Computed values

## ZrNiZn2 [Pmmn]
DFT (r2SCAN) results
remark: metallic, and in good metals electrons carry most of the heat
K/G: 2.72
compressional wave velocity: 5.05 km/s
shear-wave speed cs: 2.51 km/s
average sound speed v_avg: 2.81 km/s
Debye temperature: 338 K
κL,min: 0.91 W/mK

## LuRuB2 [Pnma]
DFT (r2SCAN) results
number of 5d electrons per lutetium atom in filled states: 2.1
normalized first moment of the occupied Lu 5d projected density of states about EF: -3.10 eV
number of 4f electrons per lutetium atom in filled states: 14
normalized first moment of the occupied Lu 4f projected density of states about EF: -4.12 eV
number of 4d electrons per ruthenium atom in filled states: 7.1
normalized first moment of the occupied Ru 4d projected density of states about EF: -2.98 eV

## MnRuIrAl [F-43m]
DFT (r2SCAN) results
elastic constant C11: 371 GPa
elastic constant C12: 160 GPa
elastic constant C44: 162 GPa

## FeCo6Si3 [P21/m]
DFT (r2SCAN) results
elastic constant C11: 395 GPa
elastic constant C12: 166 GPa
elastic constant C13: 138 GPa
elastic constant C22: 405 GPa
elastic constant C23: 138 GPa
elastic constant C33: 431 GPa

## PbInVCl6 [P312]
r2SCAN+U+rVV10 results
average electron effective mass: 6.70 m₀

## CsCaInO3 [Cmcm]
DFT (r2SCAN) results
number of 2p electrons per oxygen atom in filled states: 5.2
centroid of the occupied O 2p PDOS (E_VBM = 0): -1.52 eV

## PdAu2Ge4 [P2/m]
DFT (r2SCAN) results
reflectance at a wavelength of 450 nm: 61 %
reflectance at a wavelength of 550 nm: 65 %
reflectance at a wavelength of 633 nm: 65 %
reflectance at a wavelength of 650 nm: 65 %

## K5Na3Cl8 [R-3m]
r2SCAN+rVV10 results
average QTAIM atomic volume of K: 20.5 Å3
average QTAIM atomic volume of Na: 9.8 Å3
average QTAIM atomic volume of Cl: 37.4 Å3